r2SCAN+rVV10 predicts that a surface Si atom (bonded to 3 N, and to C of the adsorbate; 0.2 Å below the adsorbate-free surface's top heavy atom; one of 2 alike) beside adsorbed MgCp2 (with a ligand detached from its metal) on bare β-Si3N4(0001) (coverage 0.67 per nm²) (remark: the surface is metastable, as it has a lower form; partly dissociated, with a bond stretched by over 18%; at best metastable, as a reacted form is lower) has a shortest bond length Si-N of 1.62 Å, a longest bond length Si-N of 1.84 Å and a bond length Si-C (to the adsorbate) of 1.93 Å.